First-principles data

| compound | space group | system | theory | N↑ − N↓ in the atom's Voronoi cell [electrons] |
|---|---|---|---|---|
| monoclinic HfO2 | P21/c | Zr on Hf's site next to Zr on Hf's site, charge -1, spin 1/2, about C1 symmetry, nucleus: Hf with 7 O at 2.03 to 2.25 Å, 3.35 Å from the atom with the most spin | DD-PBE0 on HSE06 geometries | 0.033 |